Computed values

SG4 gives tetragonal Mg<sub>3</sub>Cd<sub>3</sub>La<sub>8</sub>Ge<sub>2</sub> (I4/mmm) a formation energy from the elements of -0.36 eV/atom.

r2SCAN+D3(BJ) gives rhombohedral CdAt<sub>2</sub> (R-3m) a formation energy from the elements of -0.79 eV/atom.

r2SCAN meta-GGA gives tetragonal BaGd<sub>2</sub>PdO<sub>5</sub> (P4/mbm) a formation energy from the elements of -2.90 eV/atom.

BEEF-vdW predicts that triclinic Si<sub>4</sub>SeS (P-1) has a formation energy from the elements of -0.22 eV/atom.

r2SCAN meta-GGA gives rhombohedral BaSr<sub>8</sub>As<sub>6</sub> (R-3) (remark: doubtful: it includes the strain energy of another functional's geometry) a formation energy from the elements of -1.32 eV/atom.

HSE06 hybrid DFT gives monoclinic Ba<sub>2</sub>TaN<sub>3</sub> (C2/c) a formation energy from the elements of -1.15 eV/atom.

HSE06 hybrid DFT gives tetragonal Ru<sub>7</sub>Ge<sub>2</sub>Si<sub>5</sub> (P4/mmm) a formation energy from the elements of -0.71 eV/atom.

PET-OMat-S (machine-learned potential) gives orthorhombic LiCeSn<sub>2</sub> (Cmcm) a formation energy from the elements of -0.51 eV/atom.